formula  case  theory  remark  result
hydroxylated m-HfO2(-111) with 2.3 terminal and 2.3 bridging OH groups per nm²  reaction O-H* + HfCp2Me2 → O-Hf(C5H5)2Me* + CH4 (first ligand exchange), A = 1.31 nm² per surface cell  r2SCAN+rVV10  -  Bader charge on the reacting O atom in the transition state -1.31 e; Bader charge on the reacting H atom in the transition state 0.49 e; Bader charge on the reacting Hf atom in the transition state 2.24 e; Bader charge on the reacting C atom in the transition state -0.45 e
α-cristobalite SiO2(101) with 4.9 Cl per nm²  reaction aniline → NHPh* + H* (by N-H scission, opening one of the surface's Si-O bonds), 1.63 nm² cell  r2SCAN+rVV10  -  Bader charge on the reacting O atom in the transition state -1.57 e; Bader charge on the reacting Si atom in the transition state 3.24 e; Bader charge on the reacting N atom in the transition state -1.48 e; Bader charge on the reacting H atom in the transition state 0.56 e
OH-terminated amorphous Al2O3 (7.2 OH nm⁻²)  reaction Mo(CO)6 → Mo(CO)5* + CO at a full inhibitor layer of (dimethylamino)dimethyl(octyl)silane (bound by SiMe2(nOct)(NMe2) + H* → SiC10H23* + C2H7N; 2.7 per nm²), less one molecule per cell,, A = 1.11 nm² per cell  r2SCAN+rVV10  an unconfirmed saddle; one patch of a glass that a learned potential made; the slab has a lower form  Bader charge on the reacting O atom in the transition state -1.44 e; Bader charge on the reacting Mo atom in the transition state 1.49 e; Bader charge on the reacting C atom in the transition state 1.08 e